crystal	symmetry	case	method	remark	result
intermetallic Ta2V4FeIr	Pm	-	r2SCAN+rVV10	-	DOS within ~0.4 eV of EF 0.703 states/eV per atom; formation energy referenced to the Pm-3 phases of V6FeIr and Ta6FeIr 43.29 meV atom⁻¹
magnesium molybdenum oxide Mg2Mo3O8	P63mc	Ga_Mg center (6-fold site), sublattice concentration 1/4	optB88-vdW	doubtful: it includes the strain energy of another functional's geometry	energy of substitution 2.7 eV
magnesium selenide	P42/mnm	P_Se center, sublattice concentration 1/16	HSE06 hybrid DFT	-	energy of substitution 3.0 eV
niobium iridium aluminum silicide NbIr3AlSi	I4/mmm	-	GGA-PBEsol	-	DOS within ~0.4 eV of EF 0.320 states/eV per atom; formation energy referenced to the P4/mmm phases of NbIr3Al2 and NbIr3Si2 -29.95 meV atom⁻¹
La2CuO4	Cmce	Sn substituting for Cu, 1 in 4	r2SCAN meta-GGA	-	unit-cell parameter a 5.574 Å; cell length b 12.88 Å; unit cell dimension c 5.741 Å; average distance from the dopant site to its 4 nearest neighbors 2.025 Å; ΔV/V (per-atom volumes) 8.151 %
cobalt pyrophosphate	P21/c	-	HSE06 hybrid DFT	not the ground state	maximum atom-resolved spin moment 2.706 μ_B
intermetallic Ti6PdBi	Pm-3	Va_Bi[0] center, cell size N_atoms = 32	vdW-DF-cx	-	DOS within ~0.4 eV of EF 1.300 states/eV per atom
3R-ScCuO2	-	Ta_Cu center, sublattice concentration 1/7	r2SCAN meta-GGA	doubtful	maximum atom-resolved spin moment 0.546 μ_B